r2SCAN gives TaV2W3 (P4/mmm) an average atomic basin volume of tantalum from Bader analysis of 14.4 Å^3, an average atomic basin volume of vanadium from Bader analysis of 10.3 Å^3 and an average atomic basin volume of tungsten from Bader analysis of 18.8 Å^3.